formula & system & method & remark & result \\
\hline
gas-phase reaction ZrF4(NMe3) → ZrF4 + NMe3 & - & ωB97M(2)//PBE0-D3(BJ) & not checked against measurements & bond dissociation enthalpy at 298 K 113.3 kJ/mol \\
the gas-phase reaction BF3(C2H4) → BF3 + C2H4 & - & r²SCAN-D4//PBE0-D3(BJ) & this method missed its lab check; a ligand is only loosely held & bond dissociation enthalpy at 298 K 12.5 kJ/mol \\
gas-phase reaction AsBr → As + Br & - & ωB97M(2)//PBE0-D3(BJ) & - & bond dissociation enthalpy at 298 K 251.4 kJ/mol \\
gas-phase reaction RuCpMe(CO)2 → RuCp(CO)2 + Me & - & CCSD(T)//PBE0-D3(BJ) & not checked against measurements & bond dissociation enthalpy at 298 K 239.6 kJ/mol \\
gas-phase reaction In(dmamp) → In + dmamp & dmamp: 1-dimethylamino-2-methyl-2-propoxo & ωB97M-V//PBE0-D3(BJ) in PySCF & not checked against measurements; spin-orbit coupling is treated only roughly & bond dissociation enthalpy at 298 K 365.1 kJ/mol \\
gas-phase reaction TiF3(OH) → TiF2(OH) + F & - & r²SCAN-D4//PBE0-D3(BJ) & - & bond dissociation enthalpy at 298 K 584.5 kJ/mol \\
gas-phase reaction AsH2(iPr) → AsH2 + iPr & - & r²SCAN-D4//PBE0-D3(BJ) & - & bond dissociation enthalpy at 298 K 218.6 kJ/mol \\
gas-phase reaction CrO2Br2 → CrO2Br + Br & - & ωB97M-V//PBE0-D3(BJ) & unsure, as CCSD(T) disagrees & bond dissociation enthalpy at 298 K 200.3 kJ/mol; Gibbs energy of reaction at 298 K and 1 bar 156 kJ/mol; Gibbs energy of reaction at 500 K and 1 bar 127 kJ/mol; Gibbs energy of reaction at 700 K and 1 bar 98 kJ/mol \\
gas-phase reaction La(SiH3)Cl2 → LaCl2 + SiH3 & - & CCSD(T)//PBE0-D3(BJ) & not checked against measurements & bond dissociation enthalpy at 298 K 230.9 kJ/mol \\
the gas-phase reaction GaMe2Cl → GaMe2 + Cl & - & r²SCAN-D4//PBE0-D3(BJ) & not checked against measurements & bond dissociation enthalpy at 298 K 455.8 kJ/mol \\
the gas-phase reaction SnH3(OMe) → SnH3 + OMe & - & r²SCAN-D4//PBE0-D3(BJ) & not checked against measurements & bond dissociation enthalpy at 298 K 295.6 kJ/mol \\
gas-phase reaction ScCl2(NMe2) → ScCl2 + NMe2 & - & ωB97M(2)//PBE0-D3(BJ) & not checked against measurements & bond dissociation enthalpy at 298 K 379.0 kJ/mol \\